4H-SiC (P63mc), Gd on C's site, on the 2a site with 4 Si neighbours at a mean 1.89 Å / DD-RSH-CAM (remark: this method missed its lab check; 4f levels left out) / (+4/+3) defect level above the top of the valence band: 0.68 eV / (+4/+3) defect level below the bottom of the conduction band: 2.66 eV / (+3/+2) defect level above the top of the valence band: 1.37 eV / (+3/+2) defect level below the bottom of the conduction band: 1.97 eV / (+2/+1) defect level above the top of the valence band: 2.04 eV / (+2/+1) defect level below the bottom of the conduction band: 1.30 eV
single Sb atom on freestanding pristine monolayer WSe<sub>2</sub> in the 1H phase, adatom at its adsorption site, supercell with 81 sheet atoms / r2SCAN+rVV10 / E<sub>HOMO</sub> vs. vacuum level on the side with the atom: -5.29 eV / lowest unoccupied molecular orbital (LUMO) energy with respect to the vacuum on the atom's side of the sheet: -3.65 eV
gaseous V(SiH3)3, name: tris(silyl)vanadium / B2GP-PLYP-D3(BJ)//ωB97X-D3(BJ) (remark: not checked against measurements) / vertical photodetachment energy of the anion: 3.31 eV
dried amorphous SiO2, with strained, exposed Si and 1.4 free OH per nm², reaction [C6H5N]H* + MoO2Cl2 → [C6H5N]MoO2Cl* + HCl at a full inhibitor layer of aniline (bound by aniline → C6H6N* + H*; 1.4 per nm²), less one molecule per cell,, 1.45 nm² cell, gas at 10 Pa / transition-state theory on HSE06-D3(BJ)//r2SCAN+rVV10 (remark: not checked against measurements; its electronic state is in doubt; one patch of a glass that a learned potential made; the slab has a lower form; with estimated vibrations) / log10 of the net turnover frequency in s⁻¹ at 250 °C, neglecting competing reactions: -6.2 / log10 of the net turnover frequency in s⁻¹ at 400 °C, neglecting competing reactions: -4.9 / log10 of the net turnover frequency in s⁻¹ at 550 °C, neglecting competing reactions: -4.0
the fifth transition state in the aqueous cleavage of the Ge-O bond of Ge(OH)F2-OGe(OH)3 (a cluster model of GeO2) by HF, 3 further explicit waters, etchant at 1 mol/L, associative path; at this point: Ge-O breaks / ωB97M-V/SMD//B3LYP-D4 / Wiberg bond index of the Ge–O bond to the leaving group: 0.09 / central Ge atomic charge (IAO): 1.84 e / IAO-derived partial atomic charge on the O being displaced: -0.83 e
Rh(111) with a terrace F density of 4.0 per nm², etch step *RhF3 + *F → RhF4(g) (the Rh is an adatom, and takes F from the terrace), surface unit cell of 0.99 nm² / rev-vdW-DF2//r2SCAN+rVV10 (remark: not checked against measurements; a higher saddle may lie on the way; its electronic state is in doubt; r2SCAN+rVV10's magnetism here may be an artefact) / reaction barrier: 0.39 eV / activation energy of the reverse reaction, measured from the adsorbed products: 0.54 eV
low-density amorphous InGaZnO<sub>4</sub> (4.75 g/cm³), In atom (bonded to 5 O; 3.77 Å from the defect) at an O vacancy holding two H (charge 0; as two H on metals; the missing O was bonded to 2 In, 1 Ga and 1 Zn; nearest metals In at 2.0 Å, Ga at 2.3 Å, In at 2.5 Å, Zn at 2.5 Å and Zn at 3.4 Å) / LAK on r2SCAN geometries (remark: such values missed their lab check, which had only other elements; a learned potential made the glass) / ¹¹⁵In quadrupolar coupling constant C_Q: -149 MHz
bare Ru(0001) slab, bis(acetylacetonato)dicarbonylruthenium adsorbed on a full inhibitor layer of aniline (bound by aniline → C6H6N* + ½ H2; 1.9 per nm²), 1.57 nm² surface unit cell / transition-state theory on r2SCAN+rVV10 (remark: not checked against measurements; with estimated vibrations) / Arrhenius activation energy of molecular desorption at 250 °C: 2.73 eV / log10 of the prefactor of molecular desorption in s⁻¹ at 250 °C: 20.4 / log10(k<sub>des</sub>/s⁻¹) for molecular desorption at 150 °C: -12.2 / log10(k<sub>des</sub>/s⁻¹) for molecular desorption at 250 °C: -5.9 / log10(k<sub>des</sub>/s⁻¹) for molecular desorption at 350 °C: -1.7
HfO<sub>2</sub>(-111) (monoclinic, clean surface), ordered monolayer of the carboxylic acid C12H24O3 (R-COOH → RCOO* + H*, R = 11-hydroxyundecyl, H* on a surface anion), grafting density 4.58 molecules/nm², 2 per simulation cell / rev-vdW-DF2 (remark: this kind of calculation missed its lab check; such tilts were far too large) / average tilt of the tails away from the perpendicular to the surface: 42 degrees
the reaction CH3N(CH2)CH2CN(CH)CH3* → CH3N(CH)CH2CN(CH)CH3* + H* on Al/Co-terminated CoAl(110) / harmonic transition-state theory on rev-vdW-DF2 (remark: this method missed its lab check on barriers) / log10 of the forward rate constant in s⁻¹ at 200 °C: 9.2 / log10 of the forward rate constant in s⁻¹ at 300 °C: 9.9 / log10 of the forward rate constant in s⁻¹ at 400 °C: 10.4 / log10 of the reverse rate coefficient in s⁻¹ per surface site at 300 °C, for unit coverages of the reacting species: 7.3
N adlayer on IrSi(011) with Si termination, indexed with b < a < c, 1.57 nm² surface supercell / rev-vdW-DF2 (remark: the surface itself rearranges; lies above a mixture of thinner and denser layers in rev-vdW-DF2) / WF at 2.5 per nm²: 5.24 eV / mean Bader charge per adsorbate at 2.5 per nm²: -1.66 e / WF at 5.1 per nm²: 5.47 eV / mean Bader charge per adsorbate at 5.1 per nm²: -1.54 e
HfZrO4 (P-1), Ga on Zr's site, an ordered alloy / HSE06 hybrid DFT / d<sub>min</sub>(Ga–O), q = +1: 1.92 Å / magnitude of the Ga displacement from its lattice site for defect charge +1: 0.20 Å / d<sub>min</sub>(Ga–O), q = -1: 1.93 Å / magnitude of the Ga displacement from its lattice site for defect charge -1: 0.17 Å / d<sub>min</sub>(Ga–O), q = -3: 2.09 Å / magnitude of the Ga displacement from its lattice site for defect charge -3: 0.16 Å